* 5-layer stack of WS2 in AbA CaC BcB CaC AbA stacking, anion positions in capital letters, lowest atomic plane first: r2SCAN+rVV10 (remark: not checked against measurements) zone-center VBM energy with the top-side vacuum level set to zero -5.385 eV, fraction of the VBM probability density in layer 1 from the bottom 8 %, fraction of the VBM probability density in layer 2 from the bottom 26 %, fraction of the VBM probability density in layer 3 from the bottom 31 %, fraction of the VBM probability density in layer 4 from the bottom 26 %, fraction of the VBM probability density in layer 5 from the bottom 8 %
* 4-layer stack of BN in Ab Bc Cb Ba stacking, anion positions in capital letters, lowest atomic plane first: rev-vdW-DF2 with spin-orbit coupling (remark: not checked against measurements) E_VBM(K) − E_vac (top side) -5.762 eV, fraction of the VBM probability density in layer 1 from the bottom 100 %, fraction of the VBM probability density in layer 2 from the bottom 0.00 %, fraction of the VBM probability density in layer 3 from the bottom 0.00 %, fraction of the VBM probability density in layer 4 from the bottom 0.00 %, conduction band minimum at M relative to the top vacuum level -1.633 eV